Compound & Space group & Theory & Remark & E$_{f}$ [eV/atom] \\
\hline
Ti2Pt2NiCuZn2 & P-4m2 & LDA & doubtful: it includes the strain energy of another functional's geometry & -0.55 \\
La2Y4SnSiC2 & I4/mmm & r²SCAN & - & -0.61 \\
Bi$_{2}$AsS & R-3m, #166 & HSE & - & 0.00 \\
K$_{2}$HSCl & P2$_{1}$/m, #11 & LDA & - & -1.48 \\
Rb$_{2}$CaCl$_{2}$Br$_{2}$ & I4/mmm, #139 & SCAN+rVV10 & - & -2.42 \\
LiCuZnSnS$_{2}$Se$_{2}$ & P1, #1 & HSE & - & -0.76 \\
CaCu$_{2}$SeS & C2/m, #12 & GGA-PBEsol & - & -0.92 \\
BaIn$_{2}$Te$_{2}$Se$_{2}$ & C2, #5 & MACE-MPA-0 (machine-learned potential) & - & -0.90 \\